Calculated properties

TbNdNi2As2 (space group P63/mmc, hexagonal)
functional: GGA-PBE
formation enthalpy: -1.1 eV per atom

GaAl2P2Sb (space group P3m1, trigonal)
functional: GGA-PBEsol
formation enthalpy: -0.3 eV per atom

MnCr2O5 (space group Cmcm, orthorhombic)
functional: PBE+U
formation enthalpy: -2.1 eV per atom

BaSeO (space group Cc, monoclinic)
functional: MACE-MPA-0 (machine-learned potential)
remark: doubtful: it relaxed to a cell whose proportions differ from the given one's by over 8%
formation enthalpy: -1.7 eV per atom

Pt3S4Se2 (space group P-3m1, trigonal)
functional: DFT-LDA
remark: doubtful: it includes the strain energy of another functional's geometry
formation enthalpy: -0.4 eV per atom

WMoSe4 (space group P-3m1)
functional: PET-OMat-S (machine-learned potential)
remark: doubtful: it includes the strain energy of another functional's geometry
formation enthalpy: -0.6 eV per atom

Bi2FeAlO6 (space group Fm-3m)
functional: GGA-PBEsol
formation enthalpy: -1.6 eV per atom

Sr2ZrRuO6 (space group C2/m, monoclinic)
functional: GGA-PBEsol
remark: doubtful: it includes the strain energy of another functional's geometry
formation enthalpy: -2.8 eV per atom

W6HgSiSe6 (space group P-6, hexagonal)
functional: r2SCAN meta-GGA
remark: doubtful: it includes the strain energy of another functional's geometry
formation enthalpy: 0.0 eV per atom

HfZr3N4 (space group P4/mmm, tetragonal)
functional: GGA-PBEsol
formation enthalpy: -1.9 eV per atom

Sn3Si7 (space group R3m, rhombohedral)
functional: GGA-PBEsol
formation enthalpy: 0.1 eV per atom

WPI (space group P-6m2)
functional: SevenNet-l3i5 (machine-learned potential)
remark: doubtful: it includes the strain energy of another functional's geometry
formation enthalpy: 0.2 eV per atom